Simulation summary

1. trigonal Ir₂Ni (space group P-3m1, #164): PBEsol cell volume per atom 13.0 Å³ per atom
2. trigonal In₄N₂PSb (space group P3m1, #156), (0001) biaxial strain, ε = -1%: CHGNet 0.3.0 (machine-learned potential) (remark: doubtful: it relaxed to a cell whose proportions differ from the given one's by over 8%) elastic strain energy 0.815 meV per atom, average of the two in-plane principal stresses (tension taken as positive) -0.615 GPa
3. triclinic Zn₂Cd₃HgO₆ (space group P1, #1): MACE-MPA-0+D3(BJ) (machine-learned potential) E_form -1.14 eV/atom
4. kesterite Cu2ZnSnSe4 (space group I-4), +1% biaxial strain in the (100) plane, other dimensions held: PBEsol elastic strain energy 1.964 meV per atom, average of the two in-plane principal stresses (tension taken as positive) 1.359 GPa
5. Nb2Ni4Al3Ge3 (space group I4/mmm), at 20 GPa: r²SCAN+rVV10 near-Fermi-level density of states (DOS, window half-width ≈ 0.4 eV) 0.294 states/eV per atom
6. InSb: PET-OMAD-S+D3(BJ) (machine-learned potential) lattice thermal conductivity at 300 K, averaged over x, y and z 13.71 W/mK, direction-averaged lattice contribution to the thermal conductivity at 300 K with every element isotopically pure 13.80 W/mK; vs experiment: thermal conductivity 18 W/(m K) (1e+17 carriers per cm³, 273 K, n-type)
7. tetragonal CuZn₂Al (space group I-4m2, #119): r²SCAN+SOC E_form -0.03 eV/atom
8. rhombohedral TiSnPtS₆ (space group R3, #146): LDA E_form -0.75 eV/atom
9. hexagonal BaGaBO₃F₂ (space group P6₃/m, #176): LDA calculated minimum direct band gap 5.469 eV
10. triclinic Bi₄Al₃GaO₁₂ (space group P-1, #2): LDA average electron effective mass 0.73 m₀
11. monoclinic TaNb₂N (space group C2/m, #12): MACE-MPA-0 (machine-learned potential) minimum optical phonon frequency ω_min at the Γ point (imaginary modes negative) 99.85 cm⁻¹
12. rhombohedral BaHfBi₂ (space group R-3m, #166): PBEsol cell volume per atom 32.8 Å³ per atom
13. Bi4S4I3Cl (space group Cm), on the lattice of Bi4Se4I3Cl: PET-OMat-S+D3(BJ) (machine-learned potential) minimum optical phonon frequency ω_min at the Γ point (imaginary modes negative) 14.50 cm⁻¹
14. MoAl2 (space group P4/mmm): r2SCAN cell volume per atom 19.0 Å³ per atom
15. Cu2GeS2Se (space group Imm2), +0.5% biaxial strain in the (001) plane: HSE06 (remark: doubtful) calculated minimum direct band gap 0.722 eV
16. trigonal Sr₄B₂O₆BrCl (space group P3m1, #156), constrained to the Ba₄B₂O₆BrCl lattice: optB88-vdW calculated minimum direct band gap 2.979 eV